orthorhombic Fe₃MnNi₂Pt₂ in Pmmm, Pd incorporated on the Pt sublattice, site fraction 1/8
functional: DFT-PBEsol
N(E) within ~0.4 eV of EF: 1.103 states/eV per atom
degree of spin polarisation around EF: -32.77 %
net μ_spin per cell: 54.06 μB
largest single-site spin moment (m_max): 2.999 μB

Fe2Ni2AuCu in Pm
functional: AM05
N(E) within ~0.4 eV of EF: 0.905 states/eV per atom
degree of spin polarisation around EF: -58.36 %
largest single-site spin moment (m_max): 2.674 μB

beta-Sn in I41/amd
functional: DFT (r2SCAN)
N(E) within ~0.4 eV of EF: 0.429 states/eV per atom

hexagonal MoS₄Ta in P6̄m2, Nb incorporated on the Mo sublattice, -1.2% biaxial strain in the (0001) plane, 1/4 doping
functional: DFT-PBE
remark: doubtful
N(E) within ~0.4 eV of EF: 0.456 states/eV per atom

orthorhombic Co₂InScZr in Cmmm
functional: DFT-PBE
N(E) within ~0.4 eV of EF: 1.002 states/eV per atom

cubic AuCoCuIn in F4̄3m, Al incorporated on the Au sublattice, 25% Al doping
functional: DFT (r2SCAN)
N(E) within ~0.4 eV of EF: 0.458 states/eV per atom
net μ_spin per cell: 5.653 μB

trigonal CrSeTe in P3m1, neutral Se antisite on the Te site, 27-atom simulation cell
functional: rev-vdW-DF2
N(E) within ~0.4 eV of EF: 0.542 states/eV per atom
degree of spin polarisation around EF: 56.40 %
net μ_spin per cell: 20.95 μB
largest single-site spin moment (m_max): 2.593 μB

MgCd5 in P-62m
functional: DFT (r2SCAN)
N(E) within ~0.4 eV of EF: 0.262 states/eV per atom
alloy formation energy referenced to the P63/mmc phases of cadmium and magnesium: -32.37 meV atom⁻¹

trigonal MoN₂V in P3̄m1
functional: DFT (r2SCAN)
N(E) within ~0.4 eV of EF: 0.457 states/eV per atom

trigonal Ge₃Si₄Sn in P3m1
functional: DFT-PBE
N(E) within ~0.4 eV of EF: 0.079 states/eV per atom

trigonal Hf₃N₆Nb₂Ta in P3m1, S incorporated on the N sublattice (site 1 of 6), 16.7% S doping
functional: r2SCAN+D3(BJ)-ATM
N(E) within ~0.4 eV of EF: 0.311 states/eV per atom

monoclinic As₂Ga₃InN₂ in Pm
functional: DFT-PBEsol
N(E) within ~0.4 eV of EF: 0.115 states/eV per atom
enthalpy of mixing ΔH_mix from the Pmc21 end members In₂NAs and Ga₂NAs: 45 meV atom⁻¹